Nb2Se8I (I422): theory against experiment

Lattice constant a: calculated: DFT-PBE 9.796 Å; DFT-PBEsol 9.432 Å | expt.: 9.515 Å ((TaSe4)2I type, single crystal, X-ray diffraction)
Lattice constant c: calculated: DFT-PBE 12.97 Å; DFT-PBEsol 12.76 Å | expt.: 12.8 Å ((TaSe4)2I type, single crystal, X-ray diffraction)